First-principles data

GGA-PBEsol gives Ba2Cu2AsSbF2 (P4mm, No. 99) (-2.4% biaxial strain in the (001) plane) a cell volume per atom of 20.8 Å^3/atom.
CAM-B3LYP gives CuBGe4N4 (P-43m, No. 215) a calculated band-gap energy of 3.90 eV.
GGA-PBEsol gives powellite (calcium molybdate) (+2% biaxial strain in the (001) plane, other dimensions held) an average nearest-neighbour interatomic distance of 1.892 angstrom, a min. O–1NN distance of 1.783 angstrom and a distance from oxygen to the furthest atom in its first coordination sphere of 1.783 angstrom.
LDA gives TbTeF (P4/nmm, No. 129) a net spin moment of 1.98 μB per atom.
LDA predicts that Si5CSn4 (R3m, No. 160) (+1% biaxial strain in the (11-20) plane, other dimensions held) has a DOS near EF (about ±0.2 eV) of 0.083 states/eV per atom.
r²SCAN predicts that Ni8Zn5HgGe2 (Cmmm) (+2.4% biaxial strain in the (001) plane, other dimensions held) has a DOS near EF (about ±0.4 eV) of 0.497 states/eV per atom, a strain energy of 14.04 meV atom⁻¹ and an average of the two in-plane principal stresses (tension taken as positive) of 7.225 GPa.
r²SCAN+D3(BJ) predicts that ordered ZrPtS3Te0.5Se0.5 (P1, No. 1) has a ΔHf of -1.06 eV per atom.
GGA-PBEsol predicts that InAgS (R-3m, No. 166) (remark: doubtful: the average over energy may be far from the value at the Fermi level itself, and can even change the other way) has a DOS near EF (about ±0.4 eV) of 0.202 states/eV per atom.
r²SCAN gives mercuric selenide (HgSe) (P3221, No. 154) (+2.4% uniaxial strain along [1-100], other dimensions held) a strain energy of 1.131 meV atom⁻¹ and a uniaxial stress (tension positive) of 0.571 GPa.
LDA+U predicts that Sr2ZrRuO6 (Fm-3m, No. 225) has a DOS near EF (about ±0.2 eV) of 0.424 states/eV per atom, a spin polarization near EF of -19.35 % and a largest on-site spin moment of 1.090 μ_B.
r²SCAN predicts that ordered Hf0.6Zr0.4N (C2/m, No. 12) has a DOS near EF (about ±0.2 eV) of 0.308 states/eV per atom.
HSE06 predicts that Ba2SnTe3 (C2/c, No. 15) (-1.5% biaxial strain in the (001) plane) has a calculated band-gap energy of 2.18 eV.
optB88-vdW predicts that Cr3Co (Pm-3n, No. 223) (remark: doubtful: it includes the strain energy of another functional's geometry) has a ΔHf of 0.05 eV per atom.
r²SCAN gives Pd2AuTl (P42/mmc, No. 131) (at 6 GPa) a cell volume per atom of 16.8 Å^3/atom.
LDA predicts that InNbS3 (P21/m, No. 11) (+1% biaxial strain in the (100) plane) has a DOS near EF (about ±0.2 eV) of 0.219 states/eV per atom.
HSE06 predicts that MgLa2Li3Al4 (P-4m2, No. 115) has a DOS near EF (about ±0.2 eV) of 0.585 states/eV per atom.